[r2SCAN] Cu6FeTiSe8 in P-42m, no. 111, (212) surface: γ_surf = 0.52 J/m²
[r2SCAN] Fe3Co4Ge in P4/mmm, no. 123, (113) surface: γ_surf = 2.45 J/m²
[r2SCAN] cubic antiperovskite Ba3SbN in Pm-3m, (210) surface (remark: perhaps lowered by a distortion): γ_surf = 0.52 J/m²
[r2SCAN+rVV10] LiGa2AsSe2 in I-4m2, no. 119, (101) surface (remark: may be polar): γ_surf = 0.74 J/m²
[r2SCAN] Cu3AlS4 in P-43m, no. 215, (211) surface: γ_surf = 0.69 J/m²
[r2SCAN] Ca2CdAs2 in Cmc21, no. 36, (130) surface: γ_surf = 0.71 J/m²
[r2SCAN] Sr2GeS4 in Ama2, (100) surface: γ_surf = 0.50 J/m²
[r2SCAN] AcAu4Zn6 in P-6m2, no. 187, (21-30) surface: γ_surf = 1.05 J/m²